Simulation summary

Crystal	Symmetry	Method	Elastic constant C13 [GPa]	Elastic constant C33 [GPa]	Elastic constant C44 [GPa]	Poisson's ratio (Hill average)
In4Se3S	P3m1	PBE+D3(BJ)	13.24	39.68	9.33	0.276